At the r2SCAN+rVV10 on rescaled r2SCAN geometries level, the V_Mo–O complex in Mo₃Al (Pm-3n) (remark: not checked against measurements) shows a log10 of the vacancies per host atom needed to trap half of the O (100 °C) of -31.5, a log10 of the vacancies per host atom needed to trap half of the O (400 °C) of -17.6 and a log10 of the vacancies per host atom needed to trap half of the O (800 °C) of -11.2. At the DD-PBE0 on HSE06 geometries level, the point defect Cu_Ga in wurtzite GaN (charge 0, spin 1, about Cs symmetry, nucleus: Ga with 4 N at 1.94 to 1.96 Å, 3.23 Å from the atom with the most spin) shows a net spin on the atom (in its Voronoi cell) of 0.002 electrons. According to HSE06 on r2SCAN geometries, an O atom (bonded to 2 In and 2 Zn; 3.80 Å from the defect) at an O vacancy holding one H (charge +1; as H on metal; the missing O was bonded to 2 In and 1 Zn; nearest metals Zn at 1.9 Å, In at 1.9 Å, In at 2.1 Å, Zn at 3.4 Å and Zn at 3.5 Å) in amorphous ternary oxide containing indium and zinc in a mole ratio of 1 to 1 (remark: such values missed their lab check; a learned potential made the glass) has a quadrupole coupling C_Q of ¹⁷O of -2.43 MHz. At the r2SCAN level, Al migration by the interstitial mechanism in Ti5Si3 (P63/mcm) (remark: not checked against measurements) shows a migration barrier (along [001]) of 2.20 eV, a upper bound on the migration barrier (in all three dimensions) of 4.13 eV, a solution energy at the highest saddle (against bulk Al) of 3.16 eV, an energy of the true interstitial above the lowest form, where it takes a host atom's site of 0.56 eV and a migration barrier as a true interstitial, never resting on a host atom's site of 1.64 eV. At the HSE06 level, B on Si's site next to Ge on Si's site in α-quartz SiO2 (P3221) (charge 0, spin 1/2, about C1 symmetry, nucleus: Si with 4 O at 1.61 Å, 4.26 Å from the atom with the most spin) (remark: the isotropic part lacks core polarization) shows a principal ²⁹Si hyperfine value (smallest in size) of -0.02 MHz, a principal ²⁹Si hyperfine value (middle in size) of -0.05 MHz and a principal ²⁹Si hyperfine value (largest in size) of -0.85 MHz. At the RPBE//rev-vdW-DF2 level, the dissociation of cyclo[CH₂CH₂CH₂CHCH]* into cyclo[CH₂CH₂CHCHCH]* and H* on the Si-terminated PtSi(011) surface (axes b < a < c) (remark: not checked against measurements) shows a reaction energy (each species adsorbed separately) of 0.03 eV. According to r2SCAN-D4//ωB97X-D3(BJ), the gas-phase ion-pair formation e⁻ + Ni(MeCp)2 → Ni(MeCp)⁺ + MeCp⁻ + e⁻ (remark: not checked against measurements; a ground state's spin is unsure) has a thermochemical threshold energy at 0 K of 8.66 eV. According to RPBE//r2SCAN+rVV10, the reaction ZnCl* + F* → Zn vacancy + ZnFCl(g) at a top Zn atom (originally bonded to 5 F) on (110) ZnF₂ surface (simulation cell with a 1.65 nm² cross-section parallel to the surface) (remark: not checked against measurements) has a desorption energy of the etch product of 1.29 eV.